{"compound": "LiBa3Sc2InAs2O5", "space_group": "I-4m2", "system": "(116) surface", "method": "r²SCAN", "ionization potential (IP) [eV]": 3.11}
{"compound": "AcAgS2", "space_group": "R-3m", "system": "(01-12) surface", "method": "r2SCAN+rVV10", "ionization potential (IP) [eV]": 5.60}
{"compound": "Rb3CaY3Te7", "space_group": "R3m", "system": "(11-20) surface", "method": "r2SCAN+rVV10", "ionization potential (IP) [eV]": 4.26}
{"compound": "LuCuO3", "space_group": "Pnma", "system": "(100) surface", "method": "r2SCAN+U", "ionization potential (IP) [eV]": 6.33}
{"compound": "AgMo2AsS3", "space_group": "Pm", "system": "(010) surface", "method": "r2SCAN+rVV10", "ionization potential (IP) [eV]": 4.94}
{"compound": "Pt2MoO7", "space_group": "P21/c", "system": "(010) surface", "method": "r²SCAN", "ionization potential (IP) [eV]": 7.30}
{"compound": "La2Tc3O9", "space_group": "P-3c1", "system": "(01-12) surface", "method": "r²SCAN", "ionization potential (IP) [eV]": 3.55}
{"compound": "Cs12BaI14", "space_group": "R-3", "system": "(14-50) surface", "method": "r²SCAN", "ionization potential (IP) [eV]": 5.28}
{"compound": "MgB4O7", "space_group": "Pmn2_1", "system": "(110) surface", "method": "r2SCAN+rVV10", "ionization potential (IP) [eV]": 6.96}
{"compound": "Cs3SI", "space_group": "P4/nmm", "system": "(101) surface", "method": "r²SCAN", "ionization potential (IP) [eV]": 3.25}
{"compound": "Sn2V3S6", "space_group": "R-3", "system": "(01-12) surface", "method": "r²SCAN", "ionization potential (IP) [eV]": 5.03}
{"compound": "Mg3V7Si5O20", "space_group": "C2/m", "system": "(001) surface", "method": "r2SCAN+U", "ionization potential (IP) [eV]": 4.07}
{"compound": "Ba2IrO5", "space_group": "Pnma", "system": "(001) surface", "method": "r²SCAN", "ionization potential (IP) [eV]": 3.37}
{"compound": "orthorhombic Bi2SiO5", "space_group": "Cmc2_1", "system": "(310) surface", "method": "r²SCAN", "ionization potential (IP) [eV]": 6.10}
{"compound": "TlAuO2", "space_group": "Cmcm", "system": "(110) surface", "method": "r²SCAN", "ionization potential (IP) [eV]": 4.67}
{"compound": "BeO", "space_group": "Fm-3m", "system": "(331) surface", "method": "r²SCAN", "ionization potential (IP) [eV]": 7.49}
{"compound": "TlAg2AsS4", "space_group": "I-42m", "system": "(101) surface", "method": "r²SCAN", "ionization potential (IP) [eV]": 4.75}
{"compound": "CoBr2", "space_group": "Pnnm", "system": "(211) surface", "method": "r2SCAN+rVV10", "ionization potential (IP) [eV]": 6.50}
{"compound": "B1 PbSe", "system": "(100) surface", "method": "r²SCAN", "ionization potential (IP) [eV]": 4.61}
{"compound": "Ba3Mn2Cu4As2Te4", "space_group": "I4/mmm", "system": "(109) surface", "method": "r2SCAN+rVV10", "ionization potential (IP) [eV]": 3.58}
{"compound": "CrV2O7", "space_group": "C2/c", "system": "(53-1) surface", "method": "r²SCAN", "ionization potential (IP) [eV]": 7.49}
{"compound": "Cs2SiAs2", "space_group": "Ibam", "system": "(010) surface", "method": "r²SCAN", "ionization potential (IP) [eV]": 2.08}
{"compound": "BeCN2", "space_group": "Pbcm", "system": "(001) surface", "method": "r²SCAN", "ionization potential (IP) [eV]": 5.58}
{"compound": "CaHg3As6O18Br2", "space_group": "P-1", "system": "(001) surface", "method": "r2SCAN+rVV10", "ionization potential (IP) [eV]": 7.57}